First-principles data

Within HSE06, a Ge substitutional on Al in alpha-aluminium oxide (space group R-3c) (charge -2, spin 1/2, about C3 symmetry) (remark: this charge is never the stable one) is found to have a net spin magnetization summed over all Al sites of 0.08 electrons, a net spin magnetization summed over all Ge sites of 0.55 electrons and a net spin magnetization summed over all O sites of 0.37 electrons.
Within HSE06, antisite Al on the N sublattice in aluminum nitride (AlN) (charge 0, spin 1, about C3v symmetry) is found to have a net spin magnetization summed over all Al sites of 1.48 electrons and a net spin magnetization summed over all N sites of 0.52 electrons.